Formula	Symmetry	Theory	Remark	Energy of formation [eV per atom]
Al3Ga3As2P4	Cm	r2SCAN+D3(BJ)	doubtful: it includes the strain energy of another functional's geometry	-0.58